Calculated properties

According to DFT (PBEsol), B6 Nb1 V2 (P6/mmm) has a lowest zone-centre optic mode frequency (negative when imaginary) of 248.4 cm⁻¹, a ρ$_{ab}$ (phonon-limited, 300 K) of 12.71 μΩ·cm, a phonon resistivity ρ$_{ph}$ parallel to c at room temperature of 8.490 μΩ·cm, an electron-phonon coupling constant λ of 0.406 and an electronic mean free path ℓ at room temperature of 7.424 nm.